Calculated properties

| Formula | System | Method | Remark | E_b/n relative to isolated gas-phase atoms (positive = bound) [eV] |
|---|---|---|---|---|
| Mn_6/CH3–Si(111) (one CH3 on each top-layer Si atom) | putative global minimum, unreacted with the surface | HSE06+D3(BJ)//r2SCAN+rVV10 | the same calculation in r2SCAN+rVV10 missed its lab check; may include a change of the surface itself; another search's cluster is lower in this method; rests on an intact structure that is metastable against reacting with the surface; its magnetic state differs between methods | 0.97 |